{"compound": "Tl4CrBr7", "space_group": "C2/m", "method": "r²SCAN+U+rVV10", "principal component of the electric field gradient at the chromium site [×10²¹ V/m²]": 3.33, "electric field gradient asymmetry η at the chromium nucleus": 0.12, "Cr quadrupolar coupling constant CQ (absolute value) [MHz]": 12.1, "highest Cr NQR frequency [MHz]": 6.06}
{"compound": "Dy2Zn(SO4)2(TeO3)2", "space_group": "P-1", "method": "DFT-r2SCAN", "principal component of the electric field gradient at the sulfur site [×10²¹ V/m²]": 1.74, "electric field gradient asymmetry η at the sulfur nucleus": 0.67, "S quadrupolar coupling constant CQ (absolute value) [MHz]": 2.92, "highest S NQR frequency [MHz]": 1.57}
{"compound": "orthorhombic Cu1 Ga5 Ni6", "space_group": "Cmmm", "method": "DFT-r2SCAN", "principal component of the electric field gradient at the copper site [×10²¹ V/m²]": 0.96, "electric field gradient asymmetry η at the copper nucleus": 0.41, "Cu quadrupolar coupling constant CQ (absolute value) [MHz]": 5.11, "highest Cu NQR frequency [MHz]": 2.62}
{"compound": "KNiAu3(CN)6", "space_group": "P312", "method": "DFT-r2SCAN", "principal component of the electric field gradient at the potassium site [×10²¹ V/m²]": 1.02, "electric field gradient asymmetry η at the potassium nucleus": 0.00, "K quadrupolar coupling constant CQ (absolute value) [MHz]": 1.49, "highest K NQR frequency [MHz]": 0.747, "principal component of the electric field gradient at the nickel site [×10²¹ V/m²]": -0.60, "electric field gradient asymmetry η at the nickel nucleus": 0.00}
{"compound": "hexagonal Mn1 Sc6 Sn2", "space_group": "P-62m", "method": "DFT-r2SCAN", "principal component of the electric field gradient at the manganese site [×10²¹ V/m²]": 4.61, "electric field gradient asymmetry η at the manganese nucleus": 0.00, "Mn quadrupolar coupling constant CQ (absolute value) [MHz]": 36.8, "highest Mn NQR frequency [MHz]": 11.0, "principal component of the electric field gradient at the tin site [×10²¹ V/m²]": 8.63, "electric field gradient asymmetry η at the tin nucleus": 0.00}
{"compound": "Ca2YSc", "space_group": "P4mm", "method": "DFT-r2SCAN", "principal component of the electric field gradient at the yttrium site [×10²¹ V/m²]": 2.19, "electric field gradient asymmetry η at the yttrium nucleus": 0.00, "principal component of the electric field gradient at the scandium site [×10²¹ V/m²]": 2.26, "electric field gradient asymmetry η at the scandium nucleus": 0.00, "Sc quadrupolar coupling constant CQ (absolute value) [MHz]": 12.0, "highest Sc NQR frequency [MHz]": 2.57}
{"compound": "trigonal Al2 Ge2 Y1", "space_group": "P-3m1", "method": "DFT-r2SCAN", "principal component of the electric field gradient at the germanium site [×10²¹ V/m²]": -1.66, "electric field gradient asymmetry η at the germanium nucleus": 0.00, "Ge quadrupolar coupling constant CQ (absolute value) [MHz]": 7.86, "highest Ge NQR frequency [MHz]": 1.31}
{"compound": "AgAlBr4", "space_group": "P-42c", "method": "r²SCAN+rVV10", "principal component of the electric field gradient at the silver site [×10²¹ V/m²]": -0.39, "electric field gradient asymmetry η at the silver nucleus": 0.00, "principal component of the electric field gradient at the aluminum site [×10²¹ V/m²]": -0.63, "electric field gradient asymmetry η at the aluminum nucleus": 0.12, "Al quadrupolar coupling constant CQ (absolute value) [MHz]": 2.23, "highest Al NQR frequency [MHz]": 0.668}